Computed values

formula, space group, case, experimental value, method, result
BaAl2Ti2O8, P-3, "neutral Ti-on-Al antisite, 26-atom cell, from the pure elements", -, r2SCAN+D3(BJ), E_f 1.3 eV
Mg2O4Si, Fd-3m, "cadmium dopant on a silicon site (Cd_Si), with 12.5% cadmium", "undoped Mg2O4Si (forsterite, Pnma): band gap = 8.8 eV", r2SCAN, calculated largest gap near E_F 5.158 eV; calculated energy of the lowest unoccupied state relative to the highest occupied state 0.000 eV